Simulation summary

Crystal & Case & Theory & Remark & Size of the vacuum-level shift from one face to the other [eV] \\
\hline
freestanding Hf$_{0.5}$Zr$_{0.5}$O$_{2}$ membrane with (001) faces and 6 cation layers, derived from the monoclinic P21/c polymorph & alternating Hf/Zr layers, coverage of 2 HF per 27 Å² surface cell on each side & PBEsol on r2SCAN+rVV10 geometries & not checked against measurements; sensitive to the arrangement of H & 0.45 \\